wurtzite AlN, vacancy-Si pair (Va_Al–Si_Al), charge 0, spin 1, about C1 symmetry, nucleus: Al with 4 N at 1.87 to 1.89 Å, 1.89 Å from the atom with the most spin by hybrid DFT (HSE06) (remark: the isotropic part lacks core polarization) → smallest-magnitude principal component of A(²⁷Al) -11.1 MHz, aluminum-27 A-tensor principal value ranked second by magnitude -13.1 MHz, largest-magnitude principal component of A(²⁷Al) -13.4 MHz